RbScO2 in I-42d, at 3 GPa by SevenNet-0 (machine-learned potential) => H − H(P63/mmc) 44.35 meV per atom